First-principles data

Q: What does LDA give for MoTiNb2S8 (#6) (remark: doubtful: it includes the strain energy of another functional's geometry)?
A: The ΔH_mix relative to NbTiS4 (Pmn21) and NbMoS4 (Pmn21) is 11.44 meV atom⁻¹.